Simulation summary

1. W on Ga's site with added H near the interface of amorphous SiO2 on amorphous InGaZnO4, 2.7 Å into the amorphous InGaZnO4 from interface 1: r2SCAN meta-GGA (remark: one site in one model; includes a wider rearrangement of the stack; an unsure charge correction; the passivant doesn't stay bonded at the defect; its depth differs with its charge; not checked against measurements) reaction energy for defect passivation using H2 molecules as source or sink of atoms, Fermi level at the middle of the amorphous InGaZnO4 band gap (exothermic negative) -1.39 eV
2. B on Si's site with added H near the interface of HfO2/SiO2 on Si0.75Ge0.25(001) strained to Si, 3.1 Å into the Si0.75Ge0.25 from interface 1, the upper (001) face of Si0.75Ge0.25 against SiO2: HISS (remark: one site in one model; not checked against measurements) reaction energy ΔE of passivation by atom exchange with H2 molecules, for a Fermi level in the middle of the Si0.75Ge0.25 band gap (ΔE < 0 if exothermic) 0.39 eV
3. trivalent silicon center (three Si-Si back bonds) plus added hydrogen near the (001) Si/Al2O3 boundary, 0.6 Å into the Si from interface 2, the lower (001) face of Si against Al2O3: HISS (remark: one site in one model; a lower structure may be missing; the same calculation in HSE06 missed its lab check) passivation reaction energy ΔEr (products minus reactants, H2 molecules as the atom reservoir, EF at mid-gap of Si) -1.27 eV
4. tin substituting for zinc together with added hydrogen near the amorphous Al2O3/amorphous InGaZn4O7 interface, 2.3 Å into the amorphous InGaZn4O7 from interface 1: HISS (remark: one site in one model; not checked against measurements) reaction energy for defect passivation using H2 molecules as source or sink of atoms, Fermi level at the middle of the amorphous InGaZn4O7 band gap (exothermic negative) -1.19 eV